Simulation summary

| crystal | space group | theory | wavelength (dip in reflectance) [nm] | reflectance (dip in reflectance) [%] |
|---|---|---|---|---|
| La4Pd12P | I4mm | r²SCAN | 530 | 44 |
| Y2MgTiN | P4/mmm | r²SCAN | 600 | 45 |
| SmRhZn | Pnma | r²SCAN | 630 | 55 |
| Mg<sub>3</sub>TiPt<sub>12</sub> | P4/mmm, tetragonal | r²SCAN | 390 | 58 |
| Hf<sub>2</sub>Rh<sub>2</sub>Cu<sub>2</sub>InAl | P-4m2, tetragonal | r²SCAN | 560 | 33 |
| SrNi<sub>2</sub>Pt | R-3m, rhombohedral | r²SCAN | 540 | 48 |
| Cr3Si-type Nb<sub>3</sub>Sb | - | r²SCAN | 610 | 56 |
| Ca<sub>5</sub>Ni<sub>2</sub>As | I4/mcm, tetragonal | r²SCAN | 470 | 37 |
| Y<sub>3</sub>Mg<sub>3</sub>Rh<sub>2</sub>Pt | P-62m, hexagonal | r²SCAN | 570 | 55 |
| MnRhCuSn | F-43m, cubic | r²SCAN | 510 | 39 |
| Ir<sub>7</sub>Si | Fm-3m, cubic | r²SCAN | 600 | 65 |
| Ba<sub>5</sub>Ga<sub>5</sub>Sn | P-6m2, hexagonal | r²SCAN | 470 | 46 |
| Ru2ZnB | Cmcm | r²SCAN | 720 | 48 |
| Ca<sub>6</sub>Au<sub>5</sub>Sn | Immm, orthorhombic | r²SCAN | 460 | 30 |
| Sc2RuGe2 | P4/mbm | r²SCAN | 560 | 44 |
| RhZn<sub>3</sub> | Pm-3m, cubic | r²SCAN | 490 | 29 |
| PdPtGa<sub>4</sub> | P4/mmm, tetragonal | r²SCAN | 440 | 38 |
| CuAu<sub>4</sub>Zn<sub>3</sub> | I4/mmm, tetragonal | r²SCAN | 480 | 52 |
| Mg<sub>2</sub>TiRh<sub>4</sub>Ga | P4/mmm, tetragonal | r²SCAN | 570 | 50 |
| ZrTiNi | P4/nmm, tetragonal | r²SCAN | 460 | 49 |
| La<sub>3</sub>Ge<sub>4</sub> | Immm, orthorhombic | r²SCAN | 580 | 40 |
| Sc<sub>5</sub>MgRu<sub>6</sub> | Immm, orthorhombic | r²SCAN | 560 | 27 |
| Sr<sub>2</sub>Gd<sub>2</sub>Ge<sub>2</sub>O | I4/mmm, tetragonal | r²SCAN | 580 | 34 |
| LiV<sub>6</sub>O<sub>13</sub> | C2/m, monoclinic | r²SCAN+U | 490 | 16 |